compound  space group  functional  result
Y2OSe2  C2/m, no. 12  r2SCAN  D_calc 4.79 g/cc; E_hull (compound itself excluded from the hull) 65 meV per atom; cohesive energy (E_coh) 5.97 eV per atom
CuBS2  I-42d  r2SCAN  D_calc 4.09 g/cc; E_hull (compound itself excluded from the hull) -16 meV per atom; cohesive energy (E_coh) 4.44 eV per atom
Th5PSe4  I4/mmm, no. 139  r2SCAN  D_calc 9.61 g/cc; E_hull (compound itself excluded from the hull) 19 meV per atom; cohesive energy (E_coh) 6.06 eV per atom; DOS at EF 0.65 per eV per atom
ScHf2N  Cmmm, no. 65  r2SCAN  D_calc 9.74 g/cc; E_hull (compound itself excluded from the hull) 131 meV per atom; cohesive energy (E_coh) 6.35 eV per atom; DOS at EF 0.71 per eV per atom